Relaxed structures from a DFT study of interstitial H near the interface of SiO2 on relaxed Si0.25Ge0.75(001)

They can include metastable forms and reference structures, such as a clean host or a free molecule. Learned potentials proposed many of the starting structures, and made any amorphous part.

A periodic cell (Ge140H9O144Si132, net moment 1 μB), relaxed in HSE06:
425
Lattice="11.2212 11.2212 0 -11.2212 11.2212 0 0.0683 0.5976 30.4881" pbc="T T T"
O -0.657 5.581 0.11
O -0.677 16.784 0.102
O -0.08 0.309 0.365
O -5.821 9.301 0.448
O -0.073 11.531 0.362
Ge 1.667 7.423 0.49
O 5.392 9.288 0.46
O -7.628 11.117 0.45
O 3.594 11.105 0.461
Ge -4.528 12.44 0.506
Ge 6.682 12.392 0.499
Ge 1.661 18.63 0.486
Si 4.789 4.826 0.733
Si -4.532 6.38 0.74
Si 4.8 16.043 0.725
Si -4.534 17.59 0.745
Si 0.977 1.477 0.803
Si -1.132 10.372 0.827
Si 10.088 10.365 0.829
Si 0.984 12.697 0.806
Si -1.58 4.501 0.895
Si -1.59 15.701 0.897
Si -5.329 8.377 1.714
Si 5.892 8.366 1.723
Si -8.453 11.595 1.814
Si 2.769 11.591 1.822
Ge 2.9 5.817 1.879
Ge -5.556 14.169 1.95
Ge 5.674 14.153 1.929
Ge 2.907 17.033 1.873
Ge 0.099 8.643 1.965
Ge -2.869 11.429 2.024
Ge 8.347 11.409 2.03
Ge 0.1 19.858 1.964
Ge -0.158 3.039 2.099
Ge -0.152 14.257 2.102
Ge -2.9 5.753 2.332
Ge -2.901 16.964 2.334
Ge 1.458 4.403 3.336
Ge -6.928 7.277 3.274
Ge 4.292 7.274 3.281
Ge -4.161 9.825 3.315
Ge 7.062 9.817 3.322
Ge -9.635 10.023 3.31
Ge 1.585 10.023 3.315
Ge -7.058 12.826 3.334
Ge 4.171 12.832 3.329
Ge 1.464 15.624 3.335
Ge -1.36 7.278 3.429
Ge -1.361 18.494 3.426
Ge -1.511 1.607 3.508
Ge -1.505 12.829 3.515
Ge -4.208 15.417 3.6
Ge 7.018 15.412 3.584
Ge 0.042 0.143 4.735
Si -8.306 8.626 4.749
Ge -5.626 11.312 4.68
Ge 5.594 11.309 4.681
Ge 0.045 11.364 4.741
Si 2.825 3.01 4.769
Ge -5.649 5.758 4.776
Ge 0.032 5.786 4.778
Ge 5.569 5.763 4.788
Si -2.742 8.617 4.834
Si 2.914 8.625 4.753
Si 8.48 8.612 4.835
Si 2.832 14.23 4.765
Ge 0.035 17.006 4.777
Si -2.781 2.942 4.989
Si -2.779 14.163 4.994
Ge 1.434 1.595 6.138
Ge -4.16 7.168 6.144
Ge 1.475 7.224 6.126
Si -6.985 9.979 6.149
Ge 1.44 12.817 6.137
Ge 1.477 18.446 6.124
Si -1.359 4.383 6.2
Si 4.179 4.373 6.168
Ge 7.062 7.17 6.151
Si -1.357 9.988 6.164
Si 4.235 9.979 6.151
Si 9.865 9.987 6.162
Ge -4.222 12.708 6.19
Ge 6.999 12.708 6.188
Si -1.357 15.604 6.201
Si 4.182 15.595 6.164
Ge -5.588 8.599 7.539
Ge 5.633 8.601 7.542
Ge -8.37 11.379 7.546
Ge 2.853 11.38 7.548
Ge -5.63 14.19 7.55
Ge 5.592 14.19 7.548
Ge 0.028 2.986 7.572
Ge -2.759 5.765 7.579
Ge 2.825 5.774 7.566
Ge 0.029 8.601 7.561
Ge -2.75 11.345 7.58
Ge 8.472 11.345 7.577
Ge 0.032 14.208 7.571
Ge -2.757 16.986 7.581
Ge 2.828 16.996 7.563
Ge 0.03 19.822 7.559
Ge -1.382 1.58 8.992
Ge 1.443 4.361 9.004
Ge -6.997 7.202 8.974
Ge -1.39 7.202 9.004
Ge 4.224 7.202 8.975
Ge -9.762 9.974 8.999
Ge -4.161 9.951 8.995
Ge 1.459 9.974 9
Ge 7.061 9.954 8.996
Ge -7.016 12.808 9.009
Ge -1.379 12.802 8.992
Ge 4.206 12.809 9.009
Ge -4.166 15.554 8.985
Ge 1.445 15.583 9.003
Ge 7.054 15.553 8.984
Ge -1.388 18.424 9.004
Ge -0.002 5.744 10.4
Si -2.788 8.588 10.4
Si 2.858 8.586 10.396
Ge -5.575 11.383 10.396
Ge 0.03 11.381 10.412
Ge 5.646 11.385 10.398
Si -8.377 14.218 10.406
Si -2.75 14.191 10.389
Si 2.845 14.219 10.406
Si 8.47 14.191 10.389
Ge -5.607 16.98 10.374
Ge 0 16.966 10.4
Ge 5.614 16.979 10.373
Si -2.787 19.811 10.4
Si 2.858 19.807 10.395
Ge 0.03 22.602 10.411
Si -6.977 9.967 11.745
Si -1.41 9.966 11.734
Si 4.245 9.968 11.746
Si -1.41 21.188 11.734
Si -1.397 4.332 11.773
Ge -4.193 7.181 11.773
Ge 1.455 7.156 11.759
Ge -9.761 12.835 11.801
Ge -4.136 12.82 11.791
Ge 1.461 12.835 11.801
Ge 7.084 12.821 11.793
Si -7.004 15.595 11.763
Si -1.396 15.554 11.773
Si 4.217 15.595 11.764
Ge -4.192 18.404 11.773
Ge 1.455 18.377 11.759
Ge -2.796 5.723 13.144
Ge -0.038 8.549 13.085
Ge -8.307 11.386 13.145
Ge 2.914 11.387 13.146
Ge -2.795 16.945 13.144
Ge -0.037 19.77 13.085
Ge 0.019 3.014 13.221
Ge 2.831 5.717 13.207
Ge -5.637 8.579 13.188
Ge 5.585 8.58 13.189
Ge -2.73 11.364 13.183
Ge 8.491 11.365 13.184
Ge 0.019 14.236 13.221
Ge -5.564 14.281 13.159
Ge 5.657 14.281 13.161
Ge 2.831 16.938 13.208
Ge 1.4 9.96 14.412
Ge 1.4 21.181 14.412
Ge -1.383 7.092 14.546
Ge -1.383 18.315 14.547
Ge 4.133 7.201 14.636
Ge -4.129 9.917 14.574
Ge 7.093 9.918 14.576
Ge -6.878 12.828 14.573
Ge -1.377 12.821 14.636
Ge 4.343 12.828 14.575
Ge 9.844 12.821 14.637
Ge 4.133 18.422 14.636
Ge 1.452 4.345 14.727
Ge 1.452 15.566 14.728
Ge -4.219 15.682 14.681
Ge 7.002 15.682 14.683
Si -2.71 8.523 15.93
Si 2.656 8.606 15.925
Ge 0.098 11.347 15.942
Si -2.709 19.745 15.932
Si 2.656 19.827 15.926
Ge 0.098 22.568 15.941
Ge -5.459 11.368 15.989
Ge 5.762 11.368 15.99
Si -8.325 14.097 16.037
Si 2.896 14.097 16.039
Si -2.791 14.241 15.989
Si 8.43 14.24 15.99
Ge 0.013 5.819 16.13
Ge 5.567 5.929 16.137
Ge 0.013 17.04 16.131
Ge 5.567 17.151 16.138
Ge -7.447 10.382 17.027
Ge 3.774 10.382 17.029
Si -0.908 9.516 17.097
Si -9.168 12.092 17.115
Si 2.053 12.092 17.117
Si -0.907 20.739 17.1
Si 0.822 7.836 17.255
Si -4.007 12.776 17.338
Si 7.214 12.777 17.34
Si 0.822 19.057 17.257
Si -4.156 7.386 17.428
Si 7.065 7.385 17.427
Si -6.949 15.523 17.375
Si 4.272 15.523 17.377
Ge -1.309 4.204 17.487
Ge -1.309 15.425 17.488
H -0.288 3.162 17.967
H -0.288 14.383 17.967
O -2.807 12.138 18.294
O 8.412 12.139 18.298
O -3.467 6.271 18.378
O -3.466 17.491 18.377
O 3.305 5.076 18.495
O -4.72 8.543 18.462
O 6.501 8.542 18.461
H -7.248 10.029 18.499
H 3.973 10.027 18.499
Si -5.674 13.894 18.532
Si 5.547 13.895 18.534
O 3.303 16.297 18.497
O -1.332 9.955 18.629
O -1.328 21.182 18.633
O -9.361 12.047 18.772
O 1.861 12.047 18.775
O 1.011 7.711 18.904
O 1.012 18.931 18.906
O -6.863 12.84 18.957
O 4.359 12.841 18.956
Si -2.333 5.497 19.224
Si -2.333 16.718 19.225
Si -2.209 11.089 19.37
Si 9.011 11.091 19.375
O 0.904 5.228 19.647
Si -8.292 12.819 19.711
Si 2.931 12.819 19.713
O 0.905 16.45 19.653
Si 2.393 4.633 19.758
O -1.273 6.598 19.782
Si 2.393 15.855 19.761
O -1.273 17.82 19.783
O 2.285 3.054 19.858
O 2.286 14.275 19.862
O -5.008 14.4 19.917
O 6.211 14.399 19.921
Si 0.327 6.706 19.972
Si -4.559 9.161 19.951
Si 6.663 9.158 19.951
O -3.506 10.378 20.034
O 7.717 10.374 20.036
Si 0.327 17.927 19.975
O -3.067 4.817 20.506
O -6.003 9.696 20.484
O 5.22 9.694 20.485
O -1.243 11.833 20.458
O 9.972 11.838 20.466
O -3.069 16.04 20.507
O -4.071 8.016 21.003
O 7.151 8.011 21.001
Si -4.512 15.482 20.985
Si 6.711 15.482 20.987
O -5.632 16.644 21.054
O 5.593 16.646 21.056
O 2.995 5.139 21.154
O -8.027 12.223 21.171
O 3.2 12.223 21.172
O 2.999 16.361 21.156
O 3.988 7.519 21.276
O 3.99 18.741 21.277
O 0.671 7.15 21.481
O 0.668 18.375 21.484
Si 4.232 5.984 21.709
Si -6.789 9.005 21.73
Si 4.435 9.002 21.731
Si 4.235 17.206 21.71
Si -0.644 11.472 21.93
Si 10.571 11.476 21.937
O -8.081 9.842 22.19
O 3.145 9.841 22.194
O -1.144 9.96 22.166
O -10.261 11.466 22.173
O 0.965 11.463 22.17
O -1.151 21.186 22.172
Si -8.655 11.354 22.365
Si 2.572 11.353 22.366
O -4.367 14.712 22.382
O 6.858 14.714 22.385
Si -4.28 8.01 22.611
Si 6.942 8 22.609
O -5.673 8.809 22.914
O 5.551 8.802 22.914
O -1.293 12.471 23.012
O 9.924 12.473 23.024
Si 0.509 6.904 23.065
Si 0.51 18.131 23.069
O -4.324 6.499 23.165
O -4.326 17.711 23.163
O 4.216 5.834 23.317
O 4.219 17.056 23.318
O -0.194 5.489 23.385
O -3.067 8.7 23.369
O 8.158 8.684 23.368
O -0.194 16.717 23.39
Si -1.545 9.152 23.49
Si -1.547 20.373 23.495
O -0.47 7.996 23.712
O -0.461 19.228 23.719
O 1.93 7.001 23.809
O -8.118 11.877 23.799
O 3.107 11.877 23.801
O 1.934 18.223 23.808
Si -4.638 14.267 23.902
Si 6.582 14.274 23.906
O -6.007 13.437 24.055
O 5.215 13.44 24.057
O -3.481 13.232 24.334
Si -1.872 13.18 24.337
O 7.739 13.244 24.35
O -1.346 14.681 24.349
O -1.337 3.458 24.369
Si 9.348 13.182 24.351
Si 3.208 6.306 24.492
Si 3.211 17.53 24.493
Si -1.078 5.002 24.646
Si -1.081 16.22 24.644
Si -4.047 5.929 24.658
Si -4.048 17.143 24.657
O -2.448 5.835 24.829
O -1.535 10.071 24.78
O -4.649 15.638 24.785
O 6.567 15.648 24.784
O -2.449 17.057 24.83
O -1.553 21.295 24.783
Si -7.128 12.602 24.861
Si 4.095 12.604 24.863
O 2.799 5.011 25.348
O 3.934 7.382 25.448
O 2.804 16.237 25.353
O 3.938 18.61 25.443
O -4.692 6.989 25.711
O 6.525 6.981 25.709
O -1.391 12.442 25.695
O 9.819 12.44 25.71
O -8.011 13.666 25.683
O 3.212 13.669 25.683
O -6.465 11.575 25.939
O 4.76 11.579 25.944
O -0.25 5.169 26.014
Si -0.98 10.912 25.995
Si 10.228 10.908 26.002
O -0.259 16.37 26.016
O 0.631 10.777 26.111
O 0.618 21.991 26.112
Si 3.221 3.876 26.404
Si -6.027 7.596 26.439
Si 5.195 7.59 26.44
Si 3.228 15.1 26.405
O -5.997 9.161 26.866
O 5.229 9.157 26.861
O -6.573 15.42 27.083
O 4.659 15.418 27.078
Si -6.709 10.586 27.213
Si 4.518 10.58 27.212
O -1.628 10.313 27.352
O 9.583 10.301 27.356
O -8.314 10.435 27.373
O 2.914 10.425 27.373
H -3.588 12.813 27.401
Si -9.797 11.022 27.497
Si 1.436 11.024 27.498
O 2.181 3.835 27.611
Si -0.491 5.083 27.598
O 2.192 15.061 27.617
Si -0.498 16.286 27.601
H -3.967 13.399 27.659
O 5.017 6.715 27.79
O -9.902 12.595 27.801
O 1.345 12.596 27.805
O 5.013 17.938 27.786
O -1.992 5.586 27.956
O -2.003 16.776 27.963
O -0.281 3.558 28.142
O -0.271 14.765 28.148
Si -5.991 16.389 28.228
Si 5.241 16.392 28.22
O 0.581 6.09 28.286
O 6.802 15.986 28.345
O 0.569 17.303 28.284
Si 1.171 2.861 28.379
Si 1.187 14.082 28.385
O -4.435 15.965 28.359
O -6.181 11.168 28.649
Si -0.913 9.758 28.69
O 0.646 10.23 28.667
O 5.045 11.158 28.652
Si -0.919 20.971 28.693
O 0.64 21.445 28.667
O -0.871 8.161 28.855
O -0.881 19.374 28.859
Si -3.149 5.438 29.071
Si -3.158 16.629 29.08
Si 0.176 7.086 29.5
Si 0.162 18.294 29.502
O -3.687 6.833 29.744
H 7.436 13.544 29.742
O -6.712 16.21 29.662
O 4.524 16.205 29.655
O -3.688 18.03 29.751
O 1.556 2.829 29.939
O -1.715 10.388 29.934
O 9.503 10.383 29.937
O 1.569 14.051 29.945
O -2.55 4.484 30.255
Si -6.107 11.344 30.283
Si 5.111 11.328 30.288
O -2.563 15.669 30.264
H 2.744 9.035 30.44
H 2.733 20.242 30.425

A periodic cell (Ge140H9O144Si132, charge -1), relaxed in HSE06:
425
Lattice="11.2212 11.2212 0 -11.2212 11.2212 0 0.0683 0.5976 30.4881" pbc="T T T"
O -0.664 5.582 0.11
Ge -4.367 12.548 0.112
O -0.623 16.804 0.132
O -0.078 0.308 0.377
O -0.085 11.521 0.373
Ge 1.669 7.416 0.509
O -5.84 9.293 0.458
O 5.388 9.289 0.469
O -7.625 11.106 0.466
O 3.591 11.11 0.461
Ge 6.683 12.391 0.511
Ge 1.686 18.653 0.497
Si -4.532 6.389 0.75
Si 4.803 16.049 0.733
Si 0.99 1.47 0.812
Si 10.093 10.365 0.841
Si 0.963 12.693 0.808
Si -6.398 15.997 0.753
Si -4.533 17.589 0.752
Si -1.578 4.5 0.903
Si -1.175 10.387 0.85
Si -1.57 15.727 0.898
Si -5.326 8.393 1.717
Si 5.888 8.36 1.73
Si -8.43 11.601 1.819
Si 2.758 11.591 1.821
Ge 2.921 5.798 1.871
Ge -2.97 11.482 1.937
Ge -5.475 14.056 1.852
Ge 5.671 14.155 1.936
Ge 2.909 17.036 1.883
Ge 0.084 8.649 1.962
Ge 8.349 11.408 2.04
Ge 0.108 19.86 1.976
Ge -0.147 3.039 2.101
Ge -0.17 14.249 2.11
Ge -2.898 5.753 2.338
Ge -2.901 16.961 2.341
Ge 1.47 4.403 3.339
Ge -6.919 7.279 3.277
Ge 4.29 7.264 3.285
Ge -4.137 9.848 3.298
Ge 7.06 9.813 3.327
Ge -9.626 10.033 3.312
Ge 1.577 10.019 3.315
Ge 4.164 12.83 3.329
Ge -7.025 12.855 3.311
Ge 1.456 15.617 3.329
Ge -1.359 7.28 3.436
Ge -1.361 18.492 3.428
Ge -1.504 1.609 3.511
Ge -1.55 12.797 3.477
Ge -4.227 15.376 3.552
Ge 7.018 15.413 3.589
Ge 0.046 0.141 4.739
Si 2.912 8.623 4.749
Ge -5.627 11.311 4.663
Ge 5.591 11.308 4.681
Ge 0.025 11.37 4.723
Si 2.84 3 4.76
Ge 5.581 5.739 4.766
Ge -5.651 5.759 4.781
Ge 0.035 5.782 4.776
Si -8.304 8.626 4.75
Si -2.752 8.623 4.826
Si 8.481 8.609 4.838
Si 2.827 14.23 4.765
Ge 0.035 17.002 4.777
Si -2.778 2.941 4.992
Si -2.784 14.159 4.97
Ge 1.44 1.598 6.134
Ge -4.156 7.17 6.143
Ge 1.475 7.223 6.125
Si -6.979 9.983 6.142
Si 4.232 9.975 6.149
Ge 1.429 12.811 6.126
Ge -4.162 18.379 6.14
Ge 1.478 18.444 6.121
Si -1.356 4.382 6.202
Si 4.183 4.371 6.161
Si -1.359 9.986 6.158
Si 9.865 9.987 6.163
Ge -4.224 12.706 6.175
Ge 6.998 12.706 6.186
Si -1.363 15.595 6.19
Si 4.181 15.593 6.164
Ge -5.588 8.6 7.535
Ge 5.634 8.594 7.535
Ge -8.367 11.377 7.542
Ge 2.847 11.379 7.541
Ge -5.627 14.186 7.542
Ge 5.591 14.188 7.547
Ge 0.031 2.983 7.571
Ge -2.76 5.764 7.578
Ge 2.829 5.772 7.561
Ge 0.026 8.601 7.557
Ge -2.752 11.348 7.571
Ge 8.471 11.344 7.578
Ge 0.029 14.206 7.565
Ge -2.757 16.98 7.574
Ge 2.827 16.995 7.563
Ge 0.03 19.819 7.558
Ge -1.381 1.58 8.992
Ge 1.445 4.36 9.001
Ge -6.996 7.202 8.971
Ge -1.39 7.202 9.002
Ge 4.224 7.2 8.972
Ge 7.059 9.948 8.992
Ge -9.761 9.973 8.996
Ge -4.159 9.952 8.99
Ge 1.457 9.972 8.997
Ge -7.015 12.809 9.004
Ge -1.381 12.8 8.987
Ge 4.203 12.806 9.005
Ge -4.167 15.551 8.98
Ge 1.443 15.579 8.998
Ge 7.055 15.552 8.983
Ge -1.391 18.42 8.999
Ge -0.001 5.743 10.397
Si -2.788 8.589 10.398
Si 2.858 8.585 10.393
Ge -5.575 11.382 10.392
Ge 0.028 11.38 10.408
Ge 5.644 11.381 10.393
Si -8.375 14.217 10.403
Si -2.749 14.19 10.386
Si 2.844 14.218 10.404
Si 8.47 14.189 10.389
Ge -5.606 16.978 10.37
Ge -0.001 16.964 10.396
Ge 5.613 16.978 10.371
Si -2.787 19.808 10.397
Si 2.858 19.806 10.393
Ge 0.03 22.6 10.409
Si -6.976 9.967 11.743
Si -1.41 9.966 11.733
Si 4.244 9.966 11.745
Si -1.41 21.186 11.732
Si -1.397 4.332 11.772
Ge -4.193 7.181 11.77
Ge 1.454 7.155 11.757
Ge -9.761 12.834 11.798
Ge -4.137 12.818 11.788
Ge 1.46 12.833 11.799
Ge 7.082 12.818 11.79
Si -7.004 15.594 11.761
Si -1.397 15.553 11.772
Si 4.216 15.594 11.761
Ge -4.193 18.402 11.771
Ge 1.454 18.375 11.756
Ge -2.796 5.723 13.144
Ge -0.037 8.549 13.084
Ge -8.307 11.386 13.143
Ge 2.914 11.386 13.145
Ge -2.795 16.945 13.144
Ge -0.037 19.769 13.083
Ge 0.019 3.013 13.219
Ge 2.831 5.716 13.205
Ge -5.637 8.578 13.187
Ge 5.585 8.579 13.188
Ge -2.731 11.364 13.182
Ge 8.49 11.363 13.182
Ge 0.019 14.234 13.22
Ge -5.563 14.279 13.158
Ge 5.656 14.279 13.159
Ge 2.83 16.937 13.206
Ge 1.4 9.959 14.413
Ge 1.4 21.18 14.411
Ge -1.383 7.093 14.546
Ge -1.383 18.315 14.547
Ge 4.133 7.201 14.635
Ge -4.129 9.916 14.574
Ge 7.092 9.917 14.576
Ge -6.878 12.828 14.572
Ge -1.377 12.82 14.636
Ge 4.342 12.827 14.575
Ge 9.843 12.82 14.635
Ge 4.132 18.422 14.634
Ge 1.452 4.344 14.725
Ge 1.451 15.565 14.727
Ge -4.219 15.68 14.681
Ge 7.001 15.681 14.681
Si -2.71 8.523 15.932
Si 2.656 8.605 15.926
Ge 0.098 11.346 15.943
Si -2.709 19.746 15.934
Si 2.655 19.827 15.926
Ge 0.099 22.568 15.941
Ge -5.459 11.367 15.989
Ge 5.762 11.367 15.992
Si -8.325 14.097 16.037
Si 2.895 14.097 16.039
Si -2.791 14.24 15.99
Si 8.429 14.238 15.989
Ge 0.014 5.818 16.129
Ge 5.567 5.929 16.136
Ge 0.013 17.04 16.131
Ge 5.565 17.151 16.137
Ge -7.447 10.382 17.028
Ge 3.774 10.381 17.03
Si -0.908 9.517 17.099
Si -9.167 12.093 17.116
Si 2.053 12.092 17.119
Si -0.906 20.741 17.101
Si 0.822 7.835 17.256
Si -4.007 12.775 17.339
Si 7.214 12.776 17.342
Si 0.822 19.058 17.257
Si -4.158 7.386 17.428
Si 7.065 7.385 17.427
Si -6.949 15.523 17.375
Si 4.27 15.524 17.376
Ge -1.31 4.204 17.485
Ge -1.311 15.426 17.488
H -0.291 3.163 17.97
H -0.29 14.385 17.972
O -2.809 12.139 18.299
O 8.409 12.141 18.307
O -3.47 6.27 18.379
O -3.467 17.492 18.38
O 3.304 5.076 18.496
O -4.72 8.543 18.464
O 6.502 8.543 18.462
H -7.249 10.028 18.5
H 3.972 10.027 18.501
Si -5.674 13.895 18.531
Si 5.546 13.898 18.533
O 3.301 16.297 18.497
O -1.33 9.957 18.633
O -1.324 21.186 18.635
O -9.36 12.049 18.775
O 1.862 12.047 18.778
O 1.011 7.71 18.907
O 1.011 18.932 18.907
O -6.861 12.842 18.96
O 4.359 12.844 18.959
Si -2.335 5.496 19.222
Si -2.334 16.719 19.227
Si -2.209 11.09 19.375
Si 9.013 11.092 19.38
O 0.902 5.227 19.648
Si -8.291 12.82 19.714
Si 2.931 12.821 19.715
O 0.904 16.451 19.659
Si 2.391 4.635 19.759
O -1.275 6.599 19.779
Si 2.392 15.856 19.762
O -1.274 17.821 19.784
O 2.286 3.055 19.863
O 2.284 14.276 19.866
O -5.005 14.402 19.915
O 6.21 14.403 19.919
Si 0.325 6.705 19.973
Si -4.558 9.161 19.953
Si 6.666 9.156 19.952
O -3.504 10.376 20.038
O 7.722 10.369 20.041
Si 0.326 17.93 19.978
O -3.067 4.818 20.506
O -6.002 9.695 20.487
O 5.224 9.694 20.486
O -1.242 11.835 20.463
O 9.972 11.84 20.473
O -3.07 16.043 20.51
O -4.071 8.015 21.005
O 7.15 8.005 21
Si -4.513 15.482 20.987
Si 6.71 15.485 20.986
O -5.636 16.642 21.055
O 5.593 16.65 21.054
O 2.992 5.145 21.154
O -8.025 12.224 21.174
O 3.203 12.225 21.175
O 3 16.362 21.156
O 3.993 7.521 21.283
O 3.988 18.743 21.283
O 0.664 7.148 21.482
O 0.665 18.383 21.485
Si 4.231 5.984 21.714
Si -6.788 9.006 21.734
Si 4.441 9.004 21.735
Si 4.235 17.207 21.713
Si -0.64 11.478 21.935
Si 10.574 11.481 21.945
O -8.079 9.845 22.195
O 3.151 9.844 22.197
O -1.146 9.97 22.176
O -10.258 11.47 22.175
O 0.97 11.462 22.168
O -1.149 21.192 22.182
Si -8.651 11.359 22.373
Si 2.576 11.355 22.37
O -4.369 14.709 22.381
O 6.854 14.716 22.384
Si -4.279 8.008 22.613
Si 6.945 7.995 22.609
O -5.671 8.809 22.916
O 5.56 8.807 22.915
O -1.277 12.487 23.014
O 9.93 12.479 23.031
Si 0.505 6.905 23.068
Si 0.511 18.136 23.07
O -4.322 6.498 23.166
O -4.332 17.707 23.164
O 4.212 5.83 23.32
O 4.222 17.05 23.319
O -0.2 5.491 23.39
O -3.065 8.699 23.369
O 8.169 8.669 23.362
O -0.208 16.728 23.383
Si -1.546 9.157 23.498
Si -1.544 20.376 23.503
O -0.468 8.002 23.714
O -0.445 19.242 23.729
O 1.929 7 23.805
O -8.115 11.883 23.804
O 3.11 11.879 23.804
O 1.938 18.212 23.804
Si -4.634 14.265 23.904
Si 6.58 14.276 23.906
O -5.994 13.421 24.058
O 5.213 13.444 24.056
O -3.464 13.242 24.33
Si -1.856 13.189 24.346
O 7.738 13.245 24.344
O -1.338 3.46 24.382
Si 9.346 13.184 24.359
O -1.326 14.688 24.372
Si 3.206 6.309 24.497
Si 3.214 17.523 24.496
Si -1.078 5.004 24.657
Si -4.048 5.931 24.662
Si -1.079 16.234 24.652
Si -4.054 17.143 24.662
O -2.45 5.837 24.833
O -1.543 10.074 24.788
O -4.653 15.638 24.782
O 6.568 15.648 24.785
O -2.455 17.057 24.832
O -1.573 21.295 24.792
Si -7.121 12.599 24.873
Si 4.098 12.606 24.869
O 2.799 5.021 25.36
O 3.932 7.397 25.436
O 2.807 16.231 25.355
O 3.938 18.604 25.442
O -4.694 6.99 25.71
O 6.517 6.984 25.707
O -1.38 12.442 25.697
O 9.805 12.437 25.718
O -7.999 13.68 25.677
O 3.213 13.669 25.688
O -6.47 11.572 25.95
O 4.769 11.586 25.947
O -0.249 5.177 26.021
Si -0.981 10.911 26.006
Si 10.215 10.905 26.012
O -0.246 16.412 26.013
O 0.631 10.77 26.111
O 0.605 21.989 26.111
Si 3.233 3.884 26.412
Si -6.029 7.598 26.443
Si 5.187 7.598 26.44
Si 3.231 15.099 26.415
O -5.999 9.16 26.86
O 5.226 9.166 26.857
H -3.933 12.847 26.955
O -6.562 15.435 27.082
O 4.663 15.416 27.083
Si -6.713 10.582 27.233
Si 4.52 10.59 27.218
O -8.325 10.418 27.346
O -1.622 10.309 27.361
O 9.576 10.297 27.366
O 2.914 10.448 27.372
Si -9.796 11.021 27.491
Si 1.43 11.034 27.499
O 2.192 3.834 27.618
Si -0.486 5.082 27.608
O 2.196 15.062 27.626
Si -0.487 16.323 27.6
H -3.952 13.105 27.655
O 4.997 6.729 27.786
O -9.892 12.597 27.785
O 1.321 12.609 27.786
O 5.013 17.935 27.785
O -1.988 5.581 27.964
O -1.985 16.834 27.95
O -0.273 3.552 28.137
O -0.274 14.796 28.132
Si -5.979 16.405 28.23
Si 5.246 16.392 28.227
O 0.589 6.083 28.297
O -4.412 16.024 28.324
O 6.807 15.987 28.347
O 0.59 17.324 28.29
Si 1.18 2.857 28.38
Si 1.172 14.091 28.382
Si -0.906 9.759 28.704
O 0.651 10.241 28.672
O -6.21 11.142 28.666
O 5.049 11.159 28.658
Si -0.917 20.977 28.705
O 0.638 21.458 28.668
O -0.853 8.16 28.849
O -0.867 19.381 28.876
Si -3.146 5.437 29.081
Si -3.144 16.678 29.067
Si 0.185 7.086 29.51
Si 0.192 18.313 29.515
O -6.688 16.217 29.664
O 4.53 16.206 29.661
O -3.686 6.831 29.751
H 7.434 13.541 29.751
O -3.687 18.068 29.752
O 1.556 2.82 29.939
O -1.714 10.372 29.946
O 9.503 10.39 29.946
O 1.547 14.045 29.942
O -2.525 15.729 30.239
O -2.549 4.48 30.262
Si 5.11 11.328 30.298
Si -6.059 11.385 30.317
H 2.74 9.03 30.449
H 2.76 20.271 30.456
